Compound & Space group & Case & Theory & Remark & Result \\
\hline
Ba$_{3}$Bi$_{4}$O$_{12}$ & Im$\bar{3}$ & neutral vacant oxygen site (Va$_{O}$), supercell of 38 atoms & SG4 & - & N(E) within ~0.4 eV of E$_{F}$ 0.092 states/eV per atom \\
(11$\bar{2}$0)-oriented LaNbSi$_{3}$ surface & P6$_{3}$/mmc & 6.2-Å-thick slab & PET-MAD-S 1.6 (machine-learned potential) & - & surface energy σ 1.62 J m⁻² \\
La$_{2}$Pd$_{5}$Si$_{2}$ & P4/mmm & neutral palladium on the lanthanum site (Pd$_{La}$) (12-fold site), 36-atom cell, μ$_{i}$ = μ$_{i}$(pure element) & HSE06 & doubtful: it includes the strain energy of another functional's geometry & ΔE$_{f}$ 2.94 eV \\
CrMo$_{2}$C$_{2}$ & C2/m & - & r2SCAN+rVV10 & - & magnetic moment per atom 0.41 μB/atom \\
CaMgPO4F & C2/c & neutral Mg vacancy, 48-atom cell & HLE16 & - & total magnetic moment per cell 2 μ_B; largest atomic spin magnetic moment 0.366 μ_B \\
Zn2CdTe3 & Cmc21 & (100) surface, 6.6 Å film & SG4 & - & CBM depth below vacuum 3.30 eV \\
(110)-oriented MgTaRu$_{2}$ surface & Fm$\bar{3}$m & 4.4-Å-thick slab & PBEsol & - & N(E) within ~0.2 eV of E$_{F}$ 1.378 states/eV per atom \\
MnSnSe4 & C2/m & sheet, 2 layers & rVV10 & - & magnetic moment per atom 0.46 μB/atom \\
Ag$_{6}$InAl & R$\bar{3}$ & - & HSE06 & - & N(E) within ~0.4 eV of E$_{F}$ 0.234 states/eV per atom \\
LaAt$_{3}$ & - & substitutional selenium impurity at the astatine site (Se$_{At}$) (2-fold site) in a sheet, 1 in every 24 substituted & r2SCAN & - & substitution energy E$_{sub}$ 1.47 eV \\
(10$\bar{1}$0)-oriented La$_{2}$Pd$_{6}$Al surface & P$\bar{3}$m1 & 19.8-Å-thick slab & rMS-RPBEl & doubtful: it includes the strain energy of another functional's geometry & surface energy σ 1.23 J m⁻² \\
(100)-oriented hafnium oxide surface & Pmn2$_{1}$ & 6.8-Å-thick slab & HSE12s & - & IP 6.97 eV \\
La$_{8}$Ge$_{5}$Sn & I$\bar{4}$ & substitutional silicon impurity at the germanium site (Si$_{Ge}$) (site 1 of 2), 1 in every 10 substituted & HSE06 & - & N(E) within ~0.4 eV of E$_{F}$ 0.316 states/eV per atom \\
(010)-oriented RhSbO$_{4}$ surface & P2$_{1}$/c & 6.9-Å-thick slab & HSE06 & - & IP 7.52 eV \\
L10 VRh & - & substitutional silver impurity at the vanadium site (Ag$_{V}$), 1 in every 16 substituted & r2SCAN & - & a-axis length 2.726 Å; cell parameter along the c axis 3.633 Å; average nearest-neighbor distance at the 12-coordinate dopant site 2.728 Å; volume change per atom 0.789 % \\
MgTe & R-3m & neutral Te vacancy, 28-atom cell, Mg-rich & r2SCAN+D3(BJ) & - & ΔE$_{f}$ 1.76 eV \\